tetragonal ordered Zr<sub>0.2</sub>Ti<sub>0.8</sub>C (I4/m, no. 87), in the unit cell of TaTi<sub>4</sub>C<sub>5</sub> by r²SCAN -> mean nearest-neighbour distance 2.129 Å, average Zr-site bond length (6 nearest neighbors) 2.218 Å
orthorhombic CdZn<sub>3</sub>SeTe<sub>3</sub> (Amm2, no. 38), (010) plane strained biaxially by +1%, remaining dimensions unchanged by r²SCAN -> mean nearest-neighbour distance 2.594 Å, distance from cadmium to the closest atom in its first coordination shell 2.683 Å, largest Cd–ligand distance in the first coordination shell 2.826 Å
Pb5Ge2Si3 (Imm2), on the lattice of Sn5Ge2Si3 by r²SCAN -> mean nearest-neighbour distance 2.563 Å, average Pb-site bond length (4 nearest neighbors) 2.764 Å
tetragonal ZrVAl<sub>2</sub> (P4/mmm, no. 123), in the unit cell of TiVAl<sub>2</sub> by r²SCAN -> mean nearest-neighbour distance 2.679 Å, average Zr-site bond length (12 nearest neighbors) 2.859 Å
ZnO (F-43m), +1.6% biaxial strain in the (110) plane, other dimensions held by r²SCAN -> mean nearest-neighbour distance 1.996 Å, distance from zinc to the closest atom in its first coordination shell 1.996 Å, largest Zn–ligand distance in the first coordination shell 1.999 Å
triclinic CdHgIn<sub>2</sub>F<sub>10</sub> (P-1, no. 2), in the unit cell of ZnHgIn<sub>2</sub>F<sub>10</sub> by PBEsol -> mean nearest-neighbour distance 2.067 Å, average Cd-site bond length (6 nearest neighbors) 2.192 Å
tetragonal La<sub>3</sub>O<sub>4</sub>Br (P4/mmm, no. 123), in the unit cell of Ac<sub>3</sub>O<sub>4</sub>Br by r²SCAN -> mean nearest-neighbour distance 2.559 Å, mean first-shell distance at the La site 2.459 Å
hexagonal GdNiAs (P6<sub>3</sub>/mmc, no. 194), in the unit cell of LaNiAs by PBEsol -> mean nearest-neighbour distance 2.627 Å, average Gd-site bond length (12 nearest neighbors) 3.126 Å
BeAg2PbSe4 (#82), same cell size and shape as BeAg2GeSe4 by r²SCAN -> mean nearest-neighbour distance 2.327 Å, average Pb-site bond length (4 nearest neighbors) 2.619 Å
TaSe2 (R-3m), -2.25% uniaxial strain along [11-20], other dimensions held by r²SCAN+D3(BJ) -> mean nearest-neighbour distance 2.580 Å, distance from selenium to the closest atom in its first coordination shell 2.580 Å, largest Se–ligand distance in the first coordination shell 2.589 Å
tetragonal CaRu<sub>2</sub>Sb<sub>2</sub> (I4/mmm, no. 139), in the unit cell of LaRu<sub>2</sub>Sb<sub>2</sub> by r²SCAN -> mean nearest-neighbour distance 2.753 Å, average Ca-site bond length (16 nearest neighbors) 3.522 Å
cubic MgNi<sub>3</sub>S<sub>4</sub> (P-43m, no. 215), +1.5% [001]/[110] shear strain by r²SCAN -> mean nearest-neighbour distance 2.269 Å, distance from magnesium to the closest atom in its first coordination shell 2.325 Å, largest Mg–ligand distance in the first coordination shell 2.581 Å
Cu2ThSb2 (P-3m1), on the lattice of Na2ThSb2 by r²SCAN -> mean nearest-neighbour distance 2.835 Å, average Cu-site bond length (7 nearest neighbors) 2.914 Å
orthorhombic ordered Sc<sub>0.75</sub>Al<sub>0.25</sub>N (Cmmm, no. 65), (001) plane strained biaxially by -1.5%, remaining dimensions unchanged by r²SCAN -> mean nearest-neighbour distance 2.155 Å, distance from scandium to the closest atom in its first coordination shell 2.181 Å, largest Sc–ligand distance in the first coordination shell 2.243 Å
HfSnS4 (P3m1), +4.5% uniaxial strain along [1-100], other dimensions held by HSE06+D3 -> mean nearest-neighbour distance 2.548 Å, distance from sulfur to the closest atom in its first coordination shell 2.542 Å, largest S–ligand distance in the first coordination shell 2.620 Å
cubic SrPbF<sub>6</sub> (strontium hexafluoroplumbate) (Fm-3m, no. 225), in the unit cell of SrThF<sub>6</sub> by r²SCAN -> mean nearest-neighbour distance 2.159 Å, average Pb-site bond length (6 nearest neighbors) 2.103 Å
monoclinic zinc tungstate, uniaxial [001] strain of +2.4%, laterally clamped by r²SCAN -> mean nearest-neighbour distance 1.876 Å, distance from tungsten to the closest atom in its first coordination shell 1.792 Å, largest W–ligand distance in the first coordination shell 2.149 Å
orthorhombic TaNbCN (Pmm2, no. 25), in the unit cell of TaWCN by r²SCAN -> mean nearest-neighbour distance 2.199 Å, average Nb-site bond length (6 nearest neighbors) 2.227 Å
hexagonal YPd<sub>2</sub>Al<sub>3</sub> (P6/mmm, no. 191), in the unit cell of YCu<sub>2</sub>Al<sub>3</sub> by r²SCAN -> mean nearest-neighbour distance 2.622 Å, average Pd-site bond length (6 nearest neighbors) 2.533 Å
monoclinic ZrSnSe<sub>4</sub> (C2/m, no. 12), in the unit cell of ZrTiSe<sub>4</sub> by r²SCAN+rVV10 -> mean nearest-neighbour distance 2.665 Å, average Sn-site bond length (6 nearest neighbors) 2.682 Å
hexagonal TaNi<sub>2</sub> (P6/mmm, no. 191), in the unit cell of MoNi<sub>2</sub> by r²SCAN -> mean nearest-neighbour distance 2.402 Å, average Ta-site bond length (14 nearest neighbors) 2.641 Å
hexagonal HfSiC<sub>2</sub> (P6<sub>3</sub>mc, no. 186), in the unit cell of TiSiC<sub>2</sub> by r²SCAN -> mean nearest-neighbour distance 1.880 Å, average Hf-site bond length (4 nearest neighbors) 2.049 Å
RaCaSe2 (#166), same cell size and shape as RaPbSe2 by r²SCAN -> mean nearest-neighbour distance 3.194 Å, average Ca-site bond length (6 nearest neighbors) 3.125 Å
cubic AlTaO<sub>4</sub> (aluminum tantalate) (F-43m, no. 216), in the unit cell of AlVO<sub>4</sub> by HSE06 -> mean nearest-neighbour distance 1.674 Å, average Ta-site bond length (4 nearest neighbors) 1.778 Å
rhombohedral LuAgZn<sub>2</sub> (R-3m, no. 166), in the unit cell of LaAgZn<sub>2</sub> by r²SCAN -> mean nearest-neighbour distance 2.790 Å, average Lu-site bond length (8 nearest neighbors) 3.184 Å
tetragonal NaAgCdGeSe<sub>4</sub> (I-4, no. 82), uniaxial [100] strain of +1%, laterally clamped by HSE06 -> mean nearest-neighbour distance 2.514 Å, distance from cadmium to the closest atom in its first coordination shell 2.671 Å, largest Cd–ligand distance in the first coordination shell 2.674 Å
orthorhombic LuScTe<sub>2</sub>BrCl (Pmm2, no. 25), (001) plane strained biaxially by +3%, remaining dimensions unchanged by HSE06+D3 -> mean nearest-neighbour distance 2.772 Å, distance from lutetium to the closest atom in its first coordination shell 2.772 Å, largest Lu–ligand distance in the first coordination shell 3.046 Å
D022 niobium trialuminide (I4/mmm, no. 139), (110) plane strained biaxially by -2.4%, remaining dimensions unchanged by r²SCAN -> mean nearest-neighbour distance 2.646 Å, distance from aluminum to the closest atom in its first coordination shell 2.646 Å, largest Al–ligand distance in the first coordination shell 2.823 Å
tetragonal YNiSiN (P4/nmm, no. 129), in the unit cell of LaNiSiN by r²SCAN -> mean nearest-neighbour distance 2.059 Å, average Y-site bond length (5 nearest neighbors) 2.639 Å
rock-salt CsF (Fm-3m), +2.25% biaxial strain in the (001) plane, other dimensions held by r²SCAN -> mean nearest-neighbour distance 3.007 Å, distance from fluorine to the closest atom in its first coordination shell 3.007 Å, largest F–ligand distance in the first coordination shell 3.075 Å
HfWSe2Te2 (P3m1), on the lattice of VWSe2Te2 by r²SCAN+rVV10 -> mean nearest-neighbour distance 2.645 Å, average Hf-site bond length (6 nearest neighbors) 2.735 Å
trigonal Zn<sub>6</sub>S<sub>3</sub>Se<sub>2</sub>Te (P3m1, no. 156), (0001) plane strained biaxially by +1.5%, remaining dimensions unchanged by HSE06 -> mean nearest-neighbour distance 2.423 Å, distance from zinc to the closest atom in its first coordination shell 2.367 Å, largest Zn–ligand distance in the first coordination shell 2.676 Å